{"formula": "SrCaMgAsP", "sg": "Cmc21", "case": "p-type conduction", "xc": "HSE06+SOC", "thermopower S with 1e+18 carriers/cm³ at 900 K [μV/K]": 641, "thermopower S with 1e+19 carriers/cm³ at 900 K [μV/K]": 444, "thermopower S with 1e+20 carriers/cm³ at 900 K [μV/K]": 257, "thermopower S with 1e+21 carriers/cm³ at 900 K [μV/K]": 113}
{"formula": "Nb2NiRuSn2", "sg": "I-42d", "case": "electrons as charge carriers", "xc": "r2SCAN+SOC", "remark": "The undoped crystal's own electrons and holes change the coefficient by 10 μV/K or more up to 10¹⁹ per cm³ at 600 K and up to 10²⁰ at 900 K, and the second set's often at heavier doping and lower temperature too. Those values hang on the gap, and on giving electrons and holes the same relaxation time. HSE06 gives these bands a gap of 0.58 eV", "thermopower S with 1e+18 carriers/cm³ at 900 K [μV/K]": -59, "thermopower S with 1e+19 carriers/cm³ at 900 K [μV/K]": -146, "thermopower S with 1e+20 carriers/cm³ at 900 K [μV/K]": -268, "thermopower S with 1e+21 carriers/cm³ at 900 K [μV/K]": -123}
{"formula": "Sn5O2(PO4)2", "sg": "P-1", "case": "electrons as charge carriers", "xc": "r2SCAN+SOC", "thermopower S with 1e+18 carriers/cm³ at 900 K [μV/K]": -638, "thermopower S with 1e+19 carriers/cm³ at 900 K [μV/K]": -440, "thermopower S with 1e+20 carriers/cm³ at 900 K [μV/K]": -247, "thermopower S with 1e+21 carriers/cm³ at 900 K [μV/K]": -88}
{"formula": "ZnBe3Se4", "sg": "P-43m", "case": "electrons", "xc": "r2SCAN+SOC", "thermopower S with 1e+18 carriers/cm³ at 900 K [μV/K]": -635, "thermopower S with 1e+19 carriers/cm³ at 900 K [μV/K]": -438, "thermopower S with 1e+20 carriers/cm³ at 900 K [μV/K]": -244, "thermopower S with 1e+21 carriers/cm³ at 900 K [μV/K]": -92}
{"formula": "Ta2O5", "sg": "Pbam", "case": "p-type conduction", "xc": "r2SCAN+SOC", "remark": "The holes are so heavy that they may hop rather than move in bands, which the calculation assumes", "thermopower S with 1e+18 carriers/cm³ at 900 K [μV/K]": 830, "thermopower S with 1e+19 carriers/cm³ at 900 K [μV/K]": 632, "thermopower S with 1e+20 carriers/cm³ at 900 K [μV/K]": 434, "thermopower S with 1e+21 carriers/cm³ at 900 K [μV/K]": 236}
{"formula": "Mg2HgSe3", "sg": "Cc", "case": "holes", "xc": "r2SCAN+SOC", "thermopower S with 1e+18 carriers/cm³ at 900 K [μV/K]": 731, "thermopower S with 1e+19 carriers/cm³ at 900 K [μV/K]": 532, "thermopower S with 1e+20 carriers/cm³ at 900 K [μV/K]": 336, "thermopower S with 1e+21 carriers/cm³ at 900 K [μV/K]": 152}
{"formula": "Hf(SeO3)2", "sg": "P21/c", "case": "electrons as charge carriers", "xc": "r2SCAN+SOC", "thermopower S with 1e+18 carriers/cm³ at 900 K [μV/K]": -728, "thermopower S with 1e+19 carriers/cm³ at 900 K [μV/K]": -529, "thermopower S with 1e+20 carriers/cm³ at 900 K [μV/K]": -334, "thermopower S with 1e+21 carriers/cm³ at 900 K [μV/K]": -155}
{"formula": "YAl2N3", "sg": "Cmc21", "case": "electrons as charge carriers", "xc": "r2SCAN+SOC", "thermopower S with 1e+18 carriers/cm³ at 900 K [μV/K]": -593, "thermopower S with 1e+19 carriers/cm³ at 900 K [μV/K]": -396, "thermopower S with 1e+20 carriers/cm³ at 900 K [μV/K]": -207, "thermopower S with 1e+21 carriers/cm³ at 900 K [μV/K]": -73}
{"formula": "GaSiS3", "sg": "P-31m", "case": "electrons as charge carriers", "xc": "r2SCAN+SOC", "thermopower S with 1e+18 carriers/cm³ at 900 K [μV/K]": -692, "thermopower S with 1e+19 carriers/cm³ at 900 K [μV/K]": -494, "thermopower S with 1e+20 carriers/cm³ at 900 K [μV/K]": -299, "thermopower S with 1e+21 carriers/cm³ at 900 K [μV/K]": -126}
{"formula": "CsCl-type TiFe", "case": "electrons as charge carriers", "xc": "r2SCAN+SOC", "remark": "The undoped crystal's own electrons and holes change the coefficient by 10 μV/K or more up to 10²¹ per cm³ at 300 K, up to 10²¹ at 600 K and up to 10²¹ at 900 K, and the second set's often at heavier doping and lower temperature too. Those values, of which some even have their sign reversed, hang on the overlap, and on giving electrons and holes the same relaxation time. HSE06 gives these bands no gap", "thermopower S with 1e+18 carriers/cm³ at 900 K [μV/K]": 12, "thermopower S with 1e+19 carriers/cm³ at 900 K [μV/K]": 12, "thermopower S with 1e+20 carriers/cm³ at 900 K [μV/K]": 12, "thermopower S with 1e+21 carriers/cm³ at 900 K [μV/K]": 9}
{"formula": "Li2(BF4)F", "sg": "I41/amd", "case": "p-type conduction", "xc": "HSE06+SOC", "remark": "The holes are so heavy that they may hop rather than move in bands, which the calculation assumes", "thermopower S with 1e+18 carriers/cm³ at 900 K [μV/K]": 942, "thermopower S with 1e+19 carriers/cm³ at 900 K [μV/K]": 743, "thermopower S with 1e+20 carriers/cm³ at 900 K [μV/K]": 545, "thermopower S with 1e+21 carriers/cm³ at 900 K [μV/K]": 346}
{"formula": "ZnH2C4O4", "sg": "C2/c", "case": "p-type conduction", "xc": "HSE06+SOC", "thermopower S with 1e+18 carriers/cm³ at 900 K [μV/K]": 825, "thermopower S with 1e+19 carriers/cm³ at 900 K [μV/K]": 626, "thermopower S with 1e+20 carriers/cm³ at 900 K [μV/K]": 428, "thermopower S with 1e+21 carriers/cm³ at 900 K [μV/K]": 232}